{"formula": "amorphous oxide of Ga and Zn in the atomic ratio 1:2", "case": "Zn atom (with a share of the trapped electrons; neighbours O at 1.98, 2.10 and 2.16 Å; nearest metal Zn at 2.37 Å; 3.68 Å from the defect) at interstitial H (charge -1; as a hydroxyl; nearest metals Ga at 2.3 Å, Zn at 2.4 Å, Ga at 2.6 Å, Ga at 2.7 Å and Zn at 2.8 Å)", "xc": "LAK ΔSCF on r2SCAN geometries", "remark": "not checked against measurements; a learned potential made the glass; it may ionize in a larger cell; metals trap two of the electrons, and in HSE06 such forms are almost never as stable as charge +1; without the cell's charged background, about 0.2 eV higher per unit of positive charge", "Zn 2p core-level shift (CLS) from the mean Zn binding energy in the pristine film [eV]": -0.71}
{"formula": "melt-quenched amorphous InGaZnO4 (quench rate 3 K/ps)", "case": "Zn atom (neighbours O at 2.00, 2.00, 2.19 and 2.28 Å; H at 1.59 Å; nearest metal Zn at 2.96 Å; 1.59 Å from the defect) at interstitial H (charge -1; as H on metal; nearest metals Zn at 1.6 Å, Ga at 1.7 Å, Zn at 3.0 Å, Ga at 3.2 Å and In at 3.3 Å)", "xc": "LAK ΔSCF on r2SCAN geometries", "remark": "not checked against measurements; a learned potential made the glass; usually not the lowest form at this charge; without the cell's charged background, about 0.2 eV higher per unit of positive charge", "Zn 2p core-level shift (CLS) from the mean Zn binding energy in the pristine film [eV]": 0.37}
{"formula": "amorphous Ga-Zn oxide (Ga:Zn = 5:1)", "case": "Zn atom (with a share of the trapped electrons; neighbours O at 1.95, 2.05 and 2.06 Å; nearest metal Ga at 2.46 Å; 4.11 Å from the defect) at interstitial H (charge -1; as a hydroxyl; nearest metals Ga at 2.4 Å, Ga at 2.5 Å, Zn at 2.8 Å, Ga at 2.9 Å and Ga at 3.0 Å)", "xc": "r2SCAN ΔSCF", "remark": "not checked against measurements; a learned potential made the glass; metals trap two of the electrons; includes a lasting rearrangement of the glass; without the cell's charged background, about 0.2 eV higher per unit of positive charge", "Zn 2p core-level shift (CLS) from the mean Zn binding energy in the pristine film [eV]": -0.18}
{"formula": "amorphous phase of In-Ga-Zn-O with 1:3:6 cation stoichiometry", "case": "Zn atom (neighbours O at 1.93, 2.01 and 2.04 Å; H at 1.64 Å; nearest metal Zn at 2.92 Å; 1.64 Å from the defect) at an O vacancy holding two H (charge +2; as one H on metal and a hydroxyl; the missing O was bonded to 4 Zn; nearest metals Zn at 1.8 Å, Zn at 2.1 Å, Zn at 2.7 Å, Zn at 2.9 Å and Ga at 3.5 Å)", "xc": "r2SCAN ΔSCF", "remark": "not checked against measurements; a learned potential made the glass; without the cell's charged background, about 0.2 eV higher per unit of positive charge", "Zn 2p core-level shift (CLS) from the mean Zn binding energy in the pristine film [eV]": 0.34}
{"formula": "amorphous oxide of In and Zn in the atomic ratio 1:2", "case": "Zn atom (neighbours O at 1.96, 2.02, 2.02 and 2.07 Å; nearest metal Zn at 3.17 Å; 2.24 Å from the defect) at interstitial H (charge +1; as a hydroxyl; nearest metals Zn at 2.2 Å, Zn at 2.5 Å, In at 2.6 Å, In at 2.6 Å and In at 2.8 Å)", "xc": "HSE06 ΔSCF on r2SCAN geometries", "remark": "not checked against measurements; a learned potential made the glass; without the cell's charged background, about 0.2 eV higher per unit of positive charge", "Zn 2p core-level shift (CLS) from the mean Zn binding energy in the pristine film [eV]": 0.24}
{"formula": "zinc-blende ZnS", "sg": "F-43m", "case": "Ag on Zn's site, charge -1, atom: Zn with 4 S at 2.28 to 2.35 Å, 3.8 Å from the defect", "xc": "r2SCAN ΔSCF", "remark": "such values missed their lab check, which had only other elements", "ΔE_B(Zn 2p) relative to the perfect crystal [eV]": -0.48, "initial-state Zn 2p binding-energy shift with respect to the pristine crystal [eV]": -0.46, "final-state relaxation contribution to the Zn 2p BE shift from the perfect-lattice value [eV]": -0.02}
{"formula": "amorphous oxide of Ga and Zn in the atomic ratio 1:1", "case": "Zn atom (neighbours O at 1.91, 1.92, 2.11 and 2.11 Å; nearest metal Ga at 2.77 Å), defect-free, quenched sample 4", "xc": "LAK ΔSCF on r2SCAN geometries", "remark": "not checked against measurements; a learned potential made the glass", "Zn 2p core-level shift (CLS) from the mean Zn binding energy in the pristine film [eV]": 1.05}
{"formula": "amorphous In-Ga-Zn oxide (In:Ga:Zn = 4:2:3)", "case": "Zn atom (with a share of the trapped electrons; neighbours O at 1.94 and 2.05 Å; H at 1.69 Å; nearest metal Ga at 2.46 Å; 1.45 Å from the defect) at an O vacancy with one H 2.2 Å away (charge -1; as H on metal; the missing O was bonded to 1 In, 1 Ga and 2 Zn; the metals nearest to the vacant site are Zn at 1.4 Å, Ga at 1.5 Å, Zn at 2.0 Å, In at 2.4 Å and Zn at 3.4 Å)", "xc": "LAK ΔSCF on r2SCAN geometries", "remark": "not checked against measurements; a learned potential made the glass; it may ionize in a larger cell; metals trap two of the electrons, and in HSE06 such forms are almost never as stable as charge +1; without the cell's charged background, about 0.2 eV higher per unit of positive charge", "Zn 2p core-level shift (CLS) from the mean Zn binding energy in the pristine film [eV]": 0.07}
{"formula": "amorphous oxide of Ga and Zn in the atomic ratio 1:5", "case": "Zn atom (with a share of the trapped electrons; neighbours O at 1.89, 1.97 and 2.18 Å; nearest metal Zn at 2.40 Å; 2.2 Å from the defect) at an O vacancy holding one H (charge -1; as H on metal; the missing O was bonded to 1 Ga and 3 Zn; nearest metals Zn at 1.6 Å, Zn at 2.2 Å, Zn at 2.2 Å, Ga at 2.3 Å and Zn at 3.3 Å)", "xc": "r2SCAN ΔSCF", "remark": "not checked against measurements; a learned potential made the glass; it may ionize in a larger cell; metals trap two of the electrons, and in HSE06 such forms are almost never as stable as charge +1; without the cell's charged background, about 0.2 eV higher per unit of positive charge", "Zn 2p core-level shift (CLS) from the mean Zn binding energy in the pristine film [eV]": -0.27}
{"formula": "amorphous phase of In-Ga-Zn-O with 1:2:1 cation stoichiometry", "case": "Zn atom (neighbours O at 1.83, 1.86 and 1.90 Å; nearest metal Ga at 3.10 Å; 2.39 Å from the defect) at an O vacancy (charge +2; the missing O was bonded to 1 In, 1 Ga and 1 Zn; nearest metals Zn at 2.4 Å, Ga at 2.8 Å, In at 2.9 Å, Ga at 3.1 Å and Ga at 3.2 Å)", "xc": "r2SCAN ΔSCF", "remark": "not checked against measurements; a learned potential made the glass; without the cell's charged background, about 0.2 eV higher per unit of positive charge", "Zn 2p core-level shift (CLS) from the mean Zn binding energy in the pristine film [eV]": 0.86}
{"formula": "amorphous oxide of Ga and Zn in the atomic ratio 2:1", "case": "Zn atom (with a share of the trapped electrons; neighbours O at 2.01, 2.01 and 2.23 Å; nearest metal Ga at 2.49 Å; 1.6 Å from the defect) at an O vacancy (charge 0; the missing O was bonded to 2 Ga and 1 Zn; nearest metals Zn at 1.6 Å, Ga at 1.7 Å, Ga at 2.4 Å, Ga at 3.1 Å and Ga at 3.2 Å)", "xc": "HSE06 ΔSCF on r2SCAN geometries", "remark": "not checked against measurements; a learned potential made the glass", "Zn 2p core-level shift (CLS) from the mean Zn binding energy in the pristine film [eV]": 0.28}
{"formula": "amorphous phase of In-Ga-Zn-O with 1:1:4 cation stoichiometry", "case": "Zn atom (with a share of the trapped electrons; neighbours O at 2.02, 2.04 and 2.08 Å; nearest metal Ga at 2.56 Å; 1.73 Å from the defect) at an O vacancy (charge 0; the missing O was bonded to 1 Ga and 2 Zn; nearest metals Ga at 1.5 Å, Zn at 1.7 Å, Zn at 2.2 Å, Zn at 3.1 Å and Zn at 3.2 Å)", "xc": "LAK ΔSCF on r2SCAN geometries", "remark": "not checked against measurements; a learned potential made the glass", "Zn 2p core-level shift (CLS) from the mean Zn binding energy in the pristine film [eV]": 0.13}